crystal  space group  case  functional  result  experimental value
TiWAlC  P6̄m2, No. 187  -  GGA-PBEsol  bulk modulus 187 GPa  -
B2 PdCu  Pm3̄m, No. 221  under biaxial strain of +1.2% in the (001) plane  MEAM (force field)  lowest optical phonon at the zone centre (negative if imaginary) 169.8 cm⁻¹  -
bcc Mo  -  +4.5% shear deformation between [110] and [001]  MEAM (force field)  energy relative to the unstrained cell 11.36 meV/atom; shear stress 5.195 GPa  -
c-BN  -  +2% biaxial (001) strain at constant perpendicular cell length  GGA-PBEsol  electron effective mass 0.39 electron masses  -
SrMg₂N₂  P3̄m1, No. 164  -0.8% [112̄0] uniaxial strain  PET-MAD-S 1.6 (machine-learned potential)  mean lattice thermal conductivity at 300 K 10.17 W/(m K); lattice thermal conductivity across the c axis at 300 K 11.21 W/(m K); lattice thermal conductivity along the c axis at 300 K 8.075 W/(m K); mean lattice thermal conductivity at 300 K with a single isotope of each element 10.32 W/(m K)  -
MgCu₂  P6/mmm, No. 191  -  GGA-PBEsol  phonon-limited resistivity at 300 K 5.6 μΩ cm  MgCu2 (Fd-3m): resistivity = 5.24 μΩ cm (298 K, printed as conductivity)
epsilon-TiH2  I4/mmm  +1.12% shear strain between [001] and [110]  GGA-PBEsol  lowest optical phonon at the zone centre (negative if imaginary) 1141 cm⁻¹; electron-phonon coupling constant λ 0.251; electrons' mean free path at 300 K 7.312 nm  -
wurtzite AlN  P6₃mc, No. 186  under biaxial strain of -1% in the (0001) plane  GGA-PBE  hole mass (harmonic mean over directions) 0.764 m_e; energy relative to the unstrained cell 3.134 meV/atom; mean in-plane stress, positive in tension -4.681 GPa  -
Be2AlRh3  P-3m1  -  GGA-PBEsol  density of states within about 0.4 eV of the Fermi level 0.391 states/eV per atom; shear modulus (Hill average) 116.1 GPa; Young's modulus (Hill average) 296.3 GPa; highest zone-centre vibration of the computed cell 410.2 cm⁻¹; energy of mixing from BeRh and AlRh in the Pm-3m structure -3.620 meV/atom; Poisson's ratio (Hill average) 0.276  -
TiTaNb2C4  P4/mmm  -  GGA-PBEsol  phonon-limited resistivity at 300 K 15.9 μΩ cm  -
cubic BAs  F4̄3m, No. 216  external pressure of 12 GPa  HSE06@PBE  calculated smallest direct gap 4.199 eV  BAs (F-43m) at ambient pressure: smallest direct gap = 4.12 eV (298 K, ellipsometry)
CoAuAl₂  Fm3̄m, No. 225  -  PET-OMat-S (machine-learned potential)  formation energy -0.33 eV per atom  -
NaCl-type ScSe  -  -  GGA-PBEsol  bulk modulus 92 GPa  -
InBNAs  R3m  -  GGA-PBEsol  density of states within about 0.2 eV of the Fermi level 0.043 states/eV per atom; shear modulus (Hill average) 65.97 GPa; Young's modulus (Hill average) 167.5 GPa; elastic constant C11 225.3 GPa; elastic constant C12 66.60 GPa; elastic constant C13 54.18 GPa  -
rock-salt CaS  Fm-3m  -  PBE+D4  calculated smallest direct gap 3.135 eV  smallest direct gap = 5.34 eV (NaCl structure, 2 K, at X)
Cr3Si-type Mo₃Al  -  -  PET-OMAD-S (machine-learned potential)  volume 14.9 Å³ per atom  -